Calculations on the reaction Ni(CH2CHCH2)(Cp)* → Ni(CH2CCH2)(Cp)* + H* on Si-terminated NiSi2(111) precovered with 5.2 CH3 per nm² (1.15 nm² cell) with rev-vdW-DF2 (remark: this method missed its lab check on clean surfaces' barriers; DFT didn't follow the whole path) yield a forward activation barrier from the adsorbed reactant of 1.80 eV and an apparent activation barrier, referenced to the gas-phase reactant of 1.08 eV.
Calculations on a single interstitial Sb atom in a-Ni55W45 (relaxed from the largest voids, mean over sites) with DFT (r2SCAN) (remark: not checked against measurements; a learned potential made the glass) yield a heat of solution relative to bulk Sb of 0.80 eV and a solution energy at the easiest hop's saddle against bulk Sb of 2.68 eV.
With PBEsol on rescaled r2SCAN geometries, we obtain for (01-12) cleavage through a layer of interstitial H in aluminium oxide [R-3c] (corundum-type structure, 2.05 H per nm² or 1 per 2 primitive cells of the plane, neutral cell, cut between atomic planes 1.35 Å apart, with O outermost on both sides) (remark: not checked against measurements) a W_sep(with H) − W_sep(pure) per H atom for rigid cleavage of -1.12 eV, a maximum traction under rigid separation (estimated at the r2SCAN peak-traction opening) of 37.4 GPa and an estimated change in peak cohesive stress (σ_max − σ_max,pure)/σ_max,pure at the r2SCAN peak-traction opening of -7.0 %.
Calculations on a C atom (in C4H10AlO3; bonded to 3 H and C) of the adsorbed product of the step O-AlEt2* + O3 → O-AlEt(CH2CH2-OOOH)* (earlier: AlEt3 monomer binds at O-H and loses Et as C2H6) on α-cristobalite SiO2 (101) with silanol number αOH = 4.9 nm⁻² (single silanols) (coverage 0.61 per nm²) with HSE06 ΔSCF on r2SCAN+rVV10 geometries (remark: its lab check passed, but had no case like this; the product may have lower forms) yield a BE(C 1s) relative to E_vac of the surface prior to adsorption (single-line experimental calibration) of 290.06 eV.
With G0W0@ωB97X-D3(BJ)//ωB97X-D3(BJ), we obtain for gaseous InMe3(py) (name: trimethyl(pyridine)indium) (remark: not checked against measurements) an EB of occupied level 20 (numbered from the HOMO, degenerate levels grouped) of 25.0 eV, an EB of occupied level 21 (numbered from the HOMO, degenerate levels grouped) of 26.0 eV and an EB of occupied level 22 (numbered from the HOMO, degenerate levels grouped) of 29.9 eV.
Calculations on the first-order saddle point along the gas-phase abstraction path from SiF4 + SiCl3 to SiF3 + SiCl3F (doublet path) with ωB97X-D3(BJ) yield a magnitude of the imaginary wavenumber of 171 cm^-1, a length of the additional Si–Si bond between the two reactants of 2.53 angstrom, a Mayer BO of the additional intermolecular Si-Si bond between the reactants of 0.51, a net charge of the first reactant fragment from Hirshfeld population analysis of -0.11 e and an excess of spin-up over spin-down electrons on the first reactant's atoms of 0.54.
With DD-PBE0 on HSE06 geometries, we obtain for the vacancy-sulfur pair (v_Hf–S_O) in monoclinic hafnium dioxide (charge -1, spin 1/2, on the O site with 3 Hf at a mean 2.08 Å, about C1 symmetry, nucleus: O with 3 Hf at 2.06 to 2.11 Å, 3.11 Å from the atom with the most spin) (remark: this charge is never the stable one) an a_iso(¹⁷O) of -12.7 MHz, an axial component of the ¹⁷O hyperfine tensor, (A∥ − A_iso)/2 of -5.10 MHz, a ¹⁷O CQ of 0.62 MHz and an integrated spin magnetization in the atom's Voronoi volume of 0.039 electrons.
With ωB97M(2) with measured sublimation enthalpies, we obtain for the reaction Ir(hfac)(CO)2(g) + 5/2 H2(g) + 5 O2(g) → Ir(s) + 7 CO2(g) + 6 HF(g) (hfac: hexafluoroacetylacetonate) (remark: the same calculation in ωB97M-V missed its lab check) a reaction enthalpy ΔH at T = 298 K of -24.96 eV.
With rev-vdW-DF2, we obtain for CH3CH2OH(ads) on Ru(0001) (1.9 CH3C5H4/nm² preadsorbed) (1.59 nm² cell) (remark: this method missed its lab check on clean surfaces) a chemisorption or physisorption energy (negative if bound) of -0.74 eV.
Calculations on the reaction Al(CH3)3* → Al(CH3)2* + CH3* on Al-terminated θ-CuAl2(001) precovered with 2.2 dmap per nm² (1.83 nm² cell, dmap: 1-dimethylamino-2-propoxide) with RPBE//rev-vdW-DF2 (remark: the surface itself rearranges; the layer rearranges into a higher form than its reference, and a lower one may exist; getting through the layer probably has a higher barrier) yield a reverse barrier height, Eb,rev, from products at infinite separation on the surface of 0.20 eV.
With B3LYP-D4/C-PCM, we obtain for SiF3-NHSiH3 (silicon nitride cluster model) + H3PO4 in water at the first intermediate of Si-N cleavage (1 further explicit water, etchant at 1 mol/L, associative path; at this point: adduct) a Si–N_LG distance (LG: leaving group) of 1.700 angstrom, an interatomic distance between Si and O in the new bond of 1.869 angstrom and an angle θ between the newly formed bond and the bond to the leaving group (LG) of 88 degrees.
Calculations on the etch step (*N)2Si(OH)2 + H2O(g) → (*N)Si(OH)3 + *NH (H2O breaking the Si-N back bond; once the site has reacted with 1 H2O) on NH2/NH-terminated a-Si3N4 (4.3 NH2 nm⁻², 4.3 NH nm⁻²) (at the Si that starts bonded to O at 1.65, O at 1.66, N at 1.74 and N at 1.74 Å, whose 1.74 Å bond breaks, 1.16 nm² cell) with r2SCAN+rVV10 (remark: its edge-sharing tetrahedra may be unusually reactive; one patch of a glass that a learned potential made; one site of one small amorphous model; the surface is metastable, as it has a lower form) yield an outward dipole moment of the cell with the products adsorbed, relative to the unreacted surface of -0.25 e Å.
Calculations on the protonolysis reaction HfF4(g) + HBr(g) → HfBrF3(g) + HF(g) with transition-state theory with Eckart tunneling on ωB97M-V//ωB97X-D3(BJ) (remark: this method missed its lab check on rates) yield a log10 rate constant (cm3 molecule-1 s-1, 100 °C, high-P limit) of -15.1, a log10 rate constant (cm3 molecule-1 s-1, 200 °C, high-P limit) of -14.6, a log10 rate constant (cm3 molecule-1 s-1, 300 °C, high-P limit) of -14.2 and a log10 rate constant (cm3 molecule-1 s-1, 400 °C, high-P limit) of -14.0.
With DFT (r2SCAN), we obtain for non-polar orthorhombic (Pbcn) HfO2 with Sr on 6.25% of the cation sites and W on 6.25% of the cation sites (stress-free, one quasi-random Hf28Sr2W2O64 cell) (remark: not checked against measurements) a shortest axis of the pseudocubic unit cell of 4.943 angstrom, a middle pseudocubic lattice parameter of 5.227 angstrom and a long-axis lattice parameter of the pseudocubic cell of 5.738 angstrom.
Calculations on Sn on Zn's site in MgZn7Se8 [F-43m] (an ordered alloy, on the 4b site with 4 Se neighbours at a mean 2.47 Å) with DD-RSH-CAM yield a zero-phonon line (ZPL) for hole capture at q = +1 of 1.64 eV, a lattice relaxation energy for hole capture by the +1 charge state of 0.53 eV, an average phonon energy for hole capture in charge state +1 of 22 meV, a Huang–Rhys factor (lower bound) for hole capture in the +1 charge state of 23.7, a crossing-point barrier for nonradiative multiphonon hole capture by the center in charge state +1 of 0.59 eV and a peak emission energy Eem for hole capture at charge +1 (if radiative) of 1.11 eV.
With PBE0-D3(BJ)/SMD//B3LYP-D4, we obtain for aqueous-phase scission of the zirconium–oxygen bond in ZrF3-OZr(OH)3 (a molecular model for ZrO2) by the HF2⁻ ion (3 further explicit waters, etchant at 1 mol/L, a path on which the metal first binds the new group) (remark: this method missed its lab check; includes the metal's uptake of water; the metal may hold too few waters; forms with a further bridge, which can be much lower, were left out) a relative Gibbs free energy of transition state 2 vs. separated reactants, Zr–F bond forming and Zr–O bond breaking, at 25 °C of -70.1 kJ mol⁻¹.
With optB86b-vdW on r2SCAN geometries, we obtain for beryllium diffusing by the vacancy mechanism in tantalum heminitride [P-31m] (on Ta's site, paired with a vacancy of Ta) (remark: not checked against measurements) a solute–vacancy binding energy (positive = attractive) of 0.35 eV.
Calculations on the reaction ZrI2* + F* + SiI4(g) → ZrI3* + SiFI3(g) at a top Zr atom (originally bonded to 6 F) on (-111)-oriented β-ZrF4 surface (1.80 nm² cell) with RPBE//r2SCAN+rVV10 (remark: not checked against measurements) yield a reaction energy of the ligand's uptake of 0.33 eV.
With DD-PBE0 on HSE06 geometries, we obtain for Ca on Ga's site next to Sn on Ga's site in β-Ga2O3 [C2/m] (charge +1, spin 1/2, on the Ga site with 6 O at a mean 2.00 Å and the Ga site with 6 O at a mean 2.00 Å, about C1 symmetry, nucleus: O with 2 Ga at 1.90 to 2.06 Å and 1 Ca at 2.30 Å, with the most spin) an a_iso(¹⁷O) of -57.0 MHz, an axial component of the ¹⁷O hyperfine tensor, (A∥ − A_iso)/2 of -127 MHz, a ¹⁷O CQ of -14.3 MHz and an integrated spin magnetization in the atom's Voronoi volume of 0.857 electrons.
With r2SCAN with semicore states, we obtain for an O atom (bonded to 3 In at 2.05 to 2.06 Å) in amorphous InGaZnO_x (In/Ga/Zn molar ratio 4/1/1) (defect-free, quenched sample 5) (remark: such values missed their lab check; a learned potential made the glass) a NQCC C_Q for ¹⁷O of 5.24 MHz.
Calculations on an O atom (bonded to 1 Ga and 3 Zn; 3.39 Å from the defect) at an O vacancy (charge +2; the missing O was bonded to 1 Ga and 2 Zn; nearest metals Zn at 1.9 Å, Ga at 2.4 Å, Zn at 2.4 Å, Ga at 2.7 Å and Zn at 2.8 Å) in a-GaZnO (Ga:Zn = 1:1) with HSE06 on r2SCAN geometries (remark: such values missed their lab check; a learned potential made the glass) yield a NQCC C_Q for ¹⁷O of -3.74 MHz.
With r2SCAN+rVV10 on r2SCAN geometries, we obtain for the recoil ejection of AlCl from the surface of Cl-modified Al(110) (4.4 Cl nm⁻² added to the bare surface) (kick along the outward normal to the group fragment of 1 Al and 1 Cl as a whole with ligands that it shared with its neighbours, which has 7 Al-Al, 1 Al-Cl and 1 Cl-Al bonds to the surface and whose Al lies 2.12 Å below the highest atom, 0.90 nm² cell at 0 K) (remark: the same calculation in r2SCAN missed its lab check on differences between elements' cohesive energies) a frozen-atom removal energy (to take neutral fragment of 1 Al and 1 Cl far away with every atom frozen) of 3.15 eV.
Calculations on a single interstitial Ni atom in a-Y2O3 (charge +1, mean over cells) with HSE06 on r2SCAN geometries (remark: not checked against measurements; a learned potential made the glass; a lower path may be missing) yield an activation barrier for moving 10 Å from the ground-state site of 2.42 eV.
With LAK on r2SCAN geometries, we obtain for an In atom (bonded to 6 O; 3.23 Å from the defect) at an O vacancy (charge +2; the missing O was bonded to 1 In and 2 Zn; nearest metals In at 2.2 Å, Zn at 2.3 Å, Zn at 2.5 Å, In at 3.2 Å and In at 3.7 Å) in a-InZnO (In:Zn = 5:1) (remark: such values missed their lab check, which had only other elements; a learned potential made the glass) a ¹¹⁵In quadrupole coupling C_Q (eQV_zz/h) of -226 MHz.
With LAK on r2SCAN geometries, we obtain for a Ga atom (bonded to 4 O at 1.80 to 1.88 Å) in a-GaZnO (Ga:Zn = 5:1) (defect-free, quenched sample 8) (remark: such values missed their lab check; a learned potential made the glass) a ⁷¹Ga quadrupole coupling constant (C_Q) of 21.1 MHz.
With LAK on r2SCAN geometries, we obtain for a Zn atom (bonded to 4 O; 3.22 Å from the defect) at an O vacancy with one H 3.9 Å away (charge -1; as H on metal; the missing O was bonded to 1 In and 3 Zn; the metals nearest to the vacant site are In at 1.7 Å, Zn at 1.8 Å, In at 2.4 Å, In at 2.5 Å and Zn at 3.2 Å) in amorphous In-Zn oxide (In:Zn = 1:2) (remark: such values missed their lab check; a learned potential made the glass; it may ionize in a larger cell; metals trap two of the electrons, and in HSE06 such forms are almost never as stable as charge +1; includes a lasting rearrangement of the glass) a ⁶⁷Zn NQCC (C_Q) of 17.6 MHz.
With DFT (r2SCAN), we obtain for V_O near the a-Al2O3/bixbyite-In2O3(001) interface (0.1 Å into the amorphous Al2O3 from interface 1) (remark: one site in one model; one charge is only metastable; a nearby site is lower; a lower state of another sort isn't counted; includes a wider rearrangement of the stack; a lower structure may be missing; the same calculation in HSE06 missed its lab check) a +2/0 thermodynamic transition level with respect to the VBM of bixbyite In2O3 of 1.78 eV.
With hybrid DFT (HSE06), we obtain for YPt2Si2 [I4/mmm] (remark: not checked against measurements; the lattice has imaginary phonons at 295 K in one or more functionals) an AFS (sum of spin-up and spin-down) of 27.1 Å⁻², a vF (Fermi-surface average) of 7.01 ×10⁵ m/s and an electronic density of states at the Fermi energy, N(EF) of 0.475 states/(eV atom).
Calculations on the reaction H2* + F* → HF* + H* on Mo(321) precovered with 10.8 F per nm² (1.11 nm² cell) with rev-vdW-DF2 (remark: this method missed its lab check on clean surfaces' barriers; it binds differently on the clean surface) yield a transition-state destabilisation relative to the clean surface, both energies referenced to the gas (positive = less stable) of 1.15 eV.
Calculations on an In atom (neighbours O at 2.08, 2.19, 2.20, 2.24 and 2.29 Å; H at 1.90 Å; nearest metal In at 3.18 Å; 1.9 Å from the defect) at interstitial H (charge -1; as H on metal; nearest metals In at 1.9 Å, In at 2.0 Å, In at 2.9 Å, In at 3.3 Å and In at 3.4 Å) in In2O3 in the amorphous state with DFT (r2SCAN) (remark: not checked against measurements; a learned potential made the glass; the structure isn't a minimum in HSE06; usually not the lowest form at this charge; without the cell's charged background, about 0.2 eV higher per unit of positive charge; with the core hole its sign may differ) yield an initial-state contribution to the In 1s binding energy shift from the average over In atoms in the defect-free film of -0.06 eV and an initial-state chemical shift of the In 1s XPS binding energy from the same atom's defect-free value of -0.33 eV.
Calculations on a W atom (bonded to 6 F, and to N and Ta of the surface) of intact adsorbed WF6 on bare, distorted (100) surface of cubic TaN (coverage 0.65 per nm²) with r2SCAN+rVV10 (remark: the thin slab distorts; the surface is metastable, as it has a lower form; a lower magnetic state wasn't used; a bond of the surface opens) yield a length of the shortest tungsten–fluorine bond of 1.91 angstrom, a longest W–F bond length of 2.16 angstrom, an interatomic distance of the W-N bond (adsorbate to substrate) of 2.20 angstrom, an interatomic distance of the W-Ta bond (adsorbate to substrate) of 2.56 angstrom and a z coordinate relative to the highest non-hydrogen atom of the slab without adsorbate of 1.6 angstrom.
Calculations on the titanium-boron pair (Ti_Mg–B_Mg) in magnesium monoxide [Fm-3m] (charge +1, C1 symmetry, local vibrational mode: the 2nd highest of 4) with DFT (r2SCAN) (remark: its lab check passed, but had no case like this) yield a harm. freq. of 1134 cm^-1 and a harmonic vibrational frequency with the defect's ¹¹B replaced by ¹⁰B of 1175 cm^-1.